First-principles data

## W$_3$Se$_2$Te$_4$ [P3m1]
rev-vdW-DF2 results
directionally averaged hole effective mass (harmonic mean): 0.669 m0

## Li7TaO6 [R3], -0.5% biaxial strain in the (10-10) plane
DFT (r2SCAN) results
directionally averaged hole effective mass (harmonic mean): 1.202 m0
E$_{strained}$ − E$_{unstrained}$: 0.486 meV/atom
average in-plane stress (tensile positive): -1.024 GPa

## C$_2$H$_6$Hg [P2$_1$/c]
r2SCAN+D3(BJ)-ATM results
remark: doubtful
directionally averaged hole effective mass (harmonic mean): 2.203 m0

## B-Ta$_2$O$_5$, biaxial ε$_∥$ = +2%, (100) plane
DFT (PBEsol) results
remark: doubtful
directionally averaged hole effective mass (harmonic mean): 4.574 m0

## ordered Hg$_{0.5}$Zn$_{0.5}$S [R3m]
AM05 results
directionally averaged hole effective mass (harmonic mean): 0.204 m0

## Au2SiSe2S [Cmc21]
DFT (r2SCAN) results
directionally averaged hole effective mass (harmonic mean): 0.833 m0

## ordered Na$_{0.8}$Li$_{0.2}$I [R-3m], (11-20) biaxial strain, ε$_∥$ = +2%, ε$_⊥$ = 0
DFT (PBEsol) results
directionally averaged hole effective mass (harmonic mean): 0.865 m0
E$_{strained}$ − E$_{unstrained}$: 3.025 meV/atom
average in-plane stress (tensile positive): 0.759 GPa

## C$_{10}$H$_8$Br$_2$Cl$_2$N$_2$Pd [P-1], at 2 GPa
r2SCAN+D3(BJ) results
remark: doubtful
directionally averaged hole effective mass (harmonic mean): 3.317 m0

## Li$_3$SbO$_4$ [P-43n]
DFT (r2SCAN) results
remark: doubtful
directionally averaged hole effective mass (harmonic mean): 1.662 m0

## Hf2GeSiO8 [P-4m2], +1.5% biaxial strain in the (001) plane, other dimensions held
DFT (PBEsol) results
directionally averaged hole effective mass (harmonic mean): 3.246 m0
E$_{strained}$ − E$_{unstrained}$: 6.551 meV/atom
average in-plane stress (tensile positive): 6.194 GPa

## Ca$_2$MgO$_3$ [P-3m1]
mBEEF results
directionally averaged hole effective mass (harmonic mean): 1.006 m0

## In2GaAlP4 [R3m], -0.8% biaxial strain in the (0001) plane
DFT (PBEsol) results
directionally averaged hole effective mass (harmonic mean): 0.218 m0
E$_{strained}$ − E$_{unstrained}$: 1.505 meV/atom
average in-plane stress (tensile positive): -1.283 GPa

## MgCd2Zn3S6 [P3m1], +1% biaxial strain in the (11-20) plane
DFT (PBEsol) results
directionally averaged hole effective mass (harmonic mean): 0.523 m0
E$_{strained}$ − E$_{unstrained}$: 1.349 meV/atom
average in-plane stress (tensile positive): 1.153 GPa

## alpha-AgGaO2 [R-3m], -0.8% uniaxial strain along [0001]
hybrid DFT (HSE06) results
remark: doubtful
directionally averaged hole effective mass (harmonic mean): 0.690 m0

## ordered AlAs$_{0.75}$Sb$_{0.25}$ [R3m]
MS-B86bl results
directionally averaged hole effective mass (harmonic mean): 0.283 m0

## CaZnSSe [P6$_3$mc]
SCAN results
directionally averaged hole effective mass (harmonic mean): 0.484 m0

## Ag$_2$ZnSiO$_4$ [Pc], biaxial ε$_∥$ = -1.6%, (001) plane
DFT (PBEsol) results
remark: doubtful
directionally averaged hole effective mass (harmonic mean): 2.934 m0

## Li$_5$PS$_4$Cl$_2$ [Amm2], ε = -4.5% along [010], all other strain components zero
DFT (LDA) results
directionally averaged hole effective mass (harmonic mean): 1.069 m0

## ordered Na$_{0.5}$Rb$_{0.5}$LaO$_2$ [P-6m2]
DFT (r2SCAN) results
remark: doubtful
directionally averaged hole effective mass (harmonic mean): 1.739 m0

## Ga$_2$AlP$_3$ [Cm]
PBEsol+D3 results
directionally averaged hole effective mass (harmonic mean): 0.246 m0

## cinnabar-type HgSe [P3$_2$21], [11-20]–[1-100] shear strain: +2.4%
r2SCAN+rVV10 results
directionally averaged hole effective mass (harmonic mean): 0.882 m0
optical transition energy (median): 3.695 eV
E$_{strained}$ − E$_{unstrained}$: 0.719 meV/atom
σ$_{shear}$: 0.364 GPa
measured: unstrained HgSe (zinc blende, F-43m): hole mass = 0.78 m_e

## Li$_3$CrO$_3$H$_3$ [R3]
DFT (PBEsol) results
directionally averaged hole effective mass (harmonic mean): 2.958 m0
Voigt–Reuss–Hill shear modulus: 25.55 GPa
isotropic Young's modulus in the Voigt–Reuss–Hill (VRH) scheme: 65.37 GPa
elastic stiffness coefficient c$_{11}$: 116.9 GPa
elastic stiffness coefficient c$_{12}$: 42.77 GPa

## tetragonal zircon BiVO4 [I41/amd], -0.8% biaxial strain in the (100) plane
DFT (PBEsol) results
directionally averaged hole effective mass (harmonic mean): 0.728 m0
E$_{strained}$ − E$_{unstrained}$: 1.893 meV/atom
average in-plane stress (tensile positive): -2.409 GPa

## Ag$_2$TiS$_3$ [Cmc2$_1$]
MS-B86bl results
directionally averaged hole effective mass (harmonic mean): 0.691 m0